{"compound": "Ag5 O4 S1 Sb1", "space_group": "P4/nmm, tetragonal", "method": "SevenNet-l3i5 (machine-learned potential)", "remark": "without LO-TO splitting", "highest Γ-point phonon frequency [cm^-1]": 651}
{"compound": "HgMgTe2", "space_group": "P3m1", "method": "PET-OMat-S (machine-learned potential)", "remark": "without LO-TO splitting", "highest Γ-point phonon frequency [cm^-1]": 232}
{"compound": "Mg6 S1 Te5", "space_group": "P3m1, trigonal", "method": "PBEsol", "remark": "without LO-TO splitting", "highest Γ-point phonon frequency [cm^-1]": 370}
{"compound": "Ag1 Bi2 Cu4 Ni1", "space_group": "Pm, monoclinic", "method": "PET-OMat-S (machine-learned potential)", "remark": "without LO-TO splitting", "highest Γ-point phonon frequency [cm^-1]": 207}
{"compound": "Li2 Ni1 O4 Pb1", "space_group": "P2/m, monoclinic", "method": "CHGNet 0.3.0 (machine-learned potential)", "remark": "without LO-TO splitting", "highest Γ-point phonon frequency [cm^-1]": 452}
{"compound": "Au2 Co1 Pd1", "space_group": "P4/mmm, tetragonal", "method": "EAM (force field)", "remark": "without LO-TO splitting", "highest Γ-point phonon frequency [cm^-1]": 208}
{"compound": "Ge2 Nb1 Ni2", "space_group": "I4/mmm, tetragonal", "method": "PET-OMat-S (machine-learned potential)", "remark": "without LO-TO splitting", "highest Γ-point phonon frequency [cm^-1]": 311}
{"compound": "Al2 C2 Cr1 Ta3", "space_group": "P3m1, trigonal", "method": "HISS", "remark": "without LO-TO splitting", "highest Γ-point phonon frequency [cm^-1]": 722}